{"compound": "aqueous cleavage of the Si-O bond of Si(OH)2(O⁻)-OSiH3 (a cluster model of SiO2 in an alkali) by F⁻", "system": "3 additional explicit H₂O, etchant at 1 mol L⁻¹, associative reaction path", "method": "r2SCAN-D4/SMD//B3LYP-D4", "remark": "this method missed its lab check; continuum solvation is poor at so high a charge", "activation free energy at 25 °C (largest rise from the reactants or any earlier minimum) [kJ mol⁻¹]": 50.2, "per-bond log10 TST rate (rate in s⁻¹) for 1 M etchant at T = 25 °C": 4.0}
{"compound": "H2SO4-promoted Si–N hydrolysis of the silicon nitride model cluster Si(NHSiH3)2(OH)-NHSiH3 in water", "system": "3 more waters included explicitly, 1 mol dm⁻³ etchant with its components already associated, proceeds associatively", "method": "ωB97M-V/C-PCM//B3LYP-D4", "remark": "this method missed its lab check; ωB97M-V's Si-N barriers are far below those from measured etch rates", "activation free energy at 25 °C (largest rise from the reactants or any earlier minimum) [kJ mol⁻¹]": 33.5, "log₁₀(k_TST/s⁻¹) per bond (25 °C, [preassociated etchant] = 1 M)": 6.9}
{"compound": "OH⁻-induced splitting of B(OH)2-OB(OH)2 (B2O3 model cluster) at its B–O bond under aqueous conditions", "system": "3 added explicit waters, c(etchant) = 1 mol/L, associative path instead of the lowest path located", "method": "LC-ωPBE-D3(BJ)/SMD//B3LYP-D4", "remark": "this method missed its lab check", "activation free energy at 25 °C (largest rise from the reactants or any earlier minimum) [kJ mol⁻¹]": 47.8}
{"compound": "Si–Si scission by 2 HF(aq) in Si(SiH3)2(OH)-SiH3 (Si cluster model)", "system": "3 extra explicit H2O, [preassociated etchant] = 1 M, associative alternative to the lowest-energy path found", "method": "PBE0-D3(BJ)/SMD//B3LYP-D4", "remark": "this method missed its lab check", "activation free energy at 25 °C (largest rise from the reactants or any earlier minimum) [kJ mol⁻¹]": 112.9}
{"compound": "aqueous cleavage of the Ge-O bond of Ge(GeH3)3-OGeH3 (a cluster model of germanium's native oxide) by water", "system": "extra explicit H2O: 3, medium: pure water, mechanism: direct with no adduct", "method": "LC-ωPBE-D3(BJ)/SMD//B3LYP-D4", "remark": "this method missed its lab check", "activation free energy at 25 °C (largest rise from the reactants or any earlier minimum) [kJ mol⁻¹]": 99.7, "log₁₀(k_TST/s⁻¹) per bond (pure H₂O, 25 °C)": -4.7}
{"compound": "the aqueous cleavage of the Si-O bond of Si(OSiH3)2(OH)-OH (a cluster model of SiO2) by H3PO4", "system": "3 further explicit waters, etchant at 1 mol/L, associative path", "method": "PBE0-D3(BJ)/SMD//B3LYP-D4", "remark": "this method missed its lab check", "activation free energy at 25 °C (largest rise from the reactants or any earlier minimum) [kJ mol⁻¹]": 61.6, "per-bond log10 TST rate (rate in s⁻¹) for 1 M etchant at T = 25 °C": 2.0}
{"compound": "splitting of the silicon–hydrogen bond of SiH(GeH3)F–H (a cluster mimicking SiGe) by solvent water", "system": "pure water, 3 explicit water molecules added, via the associative pathway", "method": "ωB97M-V/SMD//B3LYP-D4", "remark": "this method missed its lab check", "activation free energy at 25 °C (largest rise from the reactants or any earlier minimum) [kJ mol⁻¹]": 76.1, "log₁₀(k_TST/s⁻¹) per bond (pure H₂O, 25 °C)": -0.5}
{"compound": "Si(NH2)(OH)2-NH2 + H3PO4 reaction in water (Si–N bond breaking, silicon nitride cluster model)", "system": "3 added explicit waters, c(etchant) = 1 mol/L, associative path instead of the lowest path located", "method": "ωB97M-V/C-PCM//B3LYP-D4", "remark": "this method missed its lab check; ωB97M-V's Si-N barriers are far below those from measured etch rates", "activation free energy at 25 °C (largest rise from the reactants or any earlier minimum) [kJ mol⁻¹]": 30.1}
{"compound": "acid hydrolysis of the Si–O bond in the SiO2 cluster model Si(OH)3-OSiH3 by aqueous H3O⁺", "system": "no further explicit waters, etchant at 1 mol/L, associative path", "method": "ωB97M-V/SMD//B3LYP-D4", "remark": "this method missed its lab check; with so few waters the separated reactants lie too high, so the etchant seems too reactive", "activation free energy at 25 °C (largest rise from the reactants or any earlier minimum) [kJ mol⁻¹]": 76.2, "per-bond log10 TST rate (rate in s⁻¹) for 1 M etchant at T = 25 °C": -0.6, "log_10 of the per-bond second-order Eyring rate constant (M⁻¹ s⁻¹) at 25 °C in the dilute limit": -0.6}
{"compound": "the aqueous cleavage of the Si-H bond of Si(SiH3)(OH)2-H (a cluster model of silicon) by water", "system": "3 further explicit waters, in pure water, associative path", "method": "ωB97M-V/SMD//B3LYP-D4", "remark": "this method missed its lab check", "activation free energy at 25 °C (largest rise from the reactants or any earlier minimum) [kJ mol⁻¹]": 96.8, "log₁₀(k_TST/s⁻¹) per bond (pure H₂O, 25 °C)": -4.2}
{"compound": "the aqueous cleavage of the Si-O bond of SiF3-OSi(OH)2F (a cluster model of SiO2) by water", "system": "3 further explicit waters, in pure water, associative path", "method": "r2SCAN-D4/SMD//B3LYP-D4", "remark": "this method missed its lab check", "activation free energy at 25 °C (largest rise from the reactants or any earlier minimum) [kJ mol⁻¹]": 22.6, "log₁₀(k_TST/s⁻¹) per bond (pure H₂O, 25 °C)": 8.8}
{"compound": "Si–H bond scission by OH⁻(aq) in the Si(OSiH3)3–H cluster representing the native oxide of Si", "system": "3 additional explicit H₂O, etchant at 1 mol L⁻¹, associative reaction path", "method": "DLPNO-CCSD(T)/CBS//B3LYP-D4 plus ωB97M-V/SMD solvation", "remark": "this method missed its lab check", "activation free energy at 25 °C (largest rise from the reactants or any earlier minimum) [kJ mol⁻¹]": 58.9, "per-bond log10 TST rate (rate in s⁻¹) for 1 M etchant at T = 25 °C": 2.5}
{"compound": "F⁻-assisted reaction Ge(SiH3)(OH)2-SiH3 + H2O (aq, Ge-Si cleavage, SiGe cluster model)", "system": "3 additional explicit H₂O, etchant at 1 mol L⁻¹, associative reaction path", "method": "PBE0-D3(BJ)/SMD//B3LYP-D4", "remark": "this method missed its lab check; ωB97M-V's barriers for Ge and SiGe are far above those from measured etch rates", "activation free energy at 25 °C (largest rise from the reactants or any earlier minimum) [kJ mol⁻¹]": 127.9, "per-bond log10 TST rate (rate in s⁻¹) for 1 M etchant at T = 25 °C": -9.6}
{"compound": "aqueous cleavage of the Si-O bond of Si(CH3)2-O in the ring Si(CH3)2O(SiH2O)2 (a cluster model of a low-k organosilicate) by water", "system": "+3 explicit H2O, pure H2O, associative, not the lowest path found", "method": "ωB97M-V/C-PCM//B3LYP-D4", "remark": "this method missed its lab check", "activation free energy at 25 °C (largest rise from the reactants or any earlier minimum) [kJ mol⁻¹]": 143.7}
{"compound": "aqueous cleavage of the Si-O bond of Si(OH)3-OAl(OH)3⁻ (a cluster model of a silicate of Al) by H3PO4", "system": "3 additional explicit H₂O, etchant at 1 mol L⁻¹, associative reaction path", "method": "PBE0-D3(BJ)/SMD//B3LYP-D4", "remark": "this method missed its lab check; the metal has fewer neighbors than in many solids, so may react far more easily than its film; the metal may hold too few waters; forms with a further bridge, which can be much lower, were left out", "activation free energy at 25 °C (largest rise from the reactants or any earlier minimum) [kJ mol⁻¹]": 80.1, "per-bond log10 TST rate (rate in s⁻¹) for 1 M etchant at T = 25 °C": -1.2}
{"compound": "aqueous-phase scission of the indium–oxygen bond in In(OH)F(H2O)-OIn(OH)2(H2O) (a molecular model for In2O3) by H2O2 (whose oxygen–oxygen bond stays intact)", "system": "explicit solvation by 3 extra H2O, etchant conc. 1 M, alternate mechanism to the lowest found, via initial addition of the new ligand to the metal", "method": "ωB97M-V/SMD//B3LYP-D4", "remark": "this method missed its lab check; the metal has fewer neighbors than in many solids, so may react far more easily than its film; the metal may hold too few waters; ωB97M-V's barriers on metals are below measured ones; forms with a further bridge, which can be much lower, were left out", "activation free energy at 25 °C (largest rise from the reactants or any earlier minimum) [kJ mol⁻¹]": 56.4}